Compound, Symmetry, System, Method, Remark, Result
yttrium silver telluride (YAgTe2), P2/m, -, rMS-RPBEl, -, directionally averaged hole effective mass (harmonic mean) 0.295 mₑ
titanium molybdenum silicide (TiMo5Si4), P4/mmm, -, DFT (r2SCAN), -, heat of formation -0.11 eV per atom
PNO, Cc, -, hybrid DFT (HSE06), -, shortest bond length from N to its first coordination sphere 1.549 Å; maximum distance from N to its first-shell neighbors 1.551 Å
BaYO2Cl, P4mm, -, PET-MAD-S 1.6+D3(BJ) (machine-learned potential), -, C44 14.40 GPa; polycrystalline Poisson's ratio ν (Hill average) 0.309; polycrystalline P-wave velocity 4.291 km s⁻¹; polycrystalline transverse sound velocity 2.257 km s⁻¹; Debye temperature from elastic constants 264.5 K
L12 Fe3Ga, Pm-3m, +1.5% shear strain between [001] and [110], DFT (r2SCAN), -, lowest Γ-point phonon frequency excluding acoustic modes (imaginary reported as negative) 200.4 cm⁻¹
ordered Rb0.5Cs2.5P, P3m1, -, DFT (LDA), -, mean density of states in a window of roughly ±0.2 eV centred on EF 0.547 states/eV per atom
In3Ga2AsSb4, R3m, [0001] axis strained uniaxially by -1.5%, DFT-PBEsol, -, volume per atom 30.7 Å^3/atom
strontium thorium silver sulfide (Sr2ThAg2S5), C2/m, -, rev-vdW-DF2, -, directionally averaged hole effective mass (harmonic mean) 0.766 mₑ
WPt5, P-62m, -, DFT-PBEsol, -, mean density of states in a window of roughly ±0.2 eV centred on EF 1.080 states/eV per atom
ordered Sc0.5Al0.5N, Pmmn, "+3% strain along the [100] axis, no transverse cell relaxation", SevenNet-l3i5 (machine-learned potential), -, energy relative to the unstrained structure 11.30 meV atom⁻¹; uniaxial tensile stress (negative in compression) 11.65 GPa
AgGa2AsTe2, I-4m2, -, DFT-PBEsol, -, heat of formation -0.22 eV per atom
lithium strontium rhodium fluoride (LiSrRhF6), P312, -, DFT-PBEsol, -, incompressibility 60 GPa
NaCaLuH6, P-6, "-1.5% biaxial strain in the (0001) plane, other dimensions held", AK13, -, calculated direct band gap 5.300 eV
CdGe2As2, R-3m, -, r2SCAN+rVV10+SOC, -, volume per atom 20.7 Å^3/atom
TaNb2AsBi2, Imm2, -, DFT (LDA), doubtful: it includes the strain energy of another functional's geometry, heat of formation 0.05 eV per atom
tantalum bismuth oxide (TaBiO5), C2/c, with the lattice vectors of VBiO5, DD-r2SCANH, -, calculated Eg 3.66 eV
Al2Cu intermetallic, Pmmm, -, HSE12s, doubtful: it relaxed to a cell whose proportions differ from the given one's by over 8%, mean density of states in a window of roughly ±0.2 eV centred on EF 0.280 states/eV per atom
Zr4Ag, I4/mmm, -, DFT-PBEsol, -, heat of formation -0.07 eV per atom
lead magnesium hydride (PbMg2H6), P4/mmm, -, DFT (r2SCAN), without LO-TO splitting, highest-frequency Γ mode without LO–TO splitting 1760 cm⁻¹
zinc titanium fluoride (ZnTiF6), Fm-3m, +1.5% (001) biaxial strain, MS-PBEl, -, energy relative to the unstrained structure 3.237 meV atom⁻¹; mean in-plane stress σ∥ (positive = tensile) 2.443 GPa
Ag3Pt intermetallic, I4/mmm, -, r2SCAN+SOC, -, heat of formation 0.01 eV per atom
Hf3Ir2Cu intermetallic, P4/mmm, -, SevenNet-l3i5 (machine-learned potential), doubtful: it relaxed to a cell whose proportions differ from the given one's by over 8%, lowest Γ-point phonon frequency excluding acoustic modes (imaginary reported as negative) 46.67 cm⁻¹
BaScGeF, P4/nmm, -, SevenNet-0 (machine-learned potential), -, lowest Γ-point phonon frequency excluding acoustic modes (imaginary reported as negative) 60.30 cm⁻¹
manganese boride (MnB4), Pnnm, -, rVV10, -, mean density of states in a window of roughly ±0.2 eV centred on EF 0.170 states/eV per atom; spin polarization near EF -20.35 %; largest local magnetic moment (spin contribution) 0.563 μ_B